Sr₃ZrTi₂O₉ (P3̄m1)
functional: r2SCAN
orientationally averaged effective hole mass (harmonic average): 1.195 m_e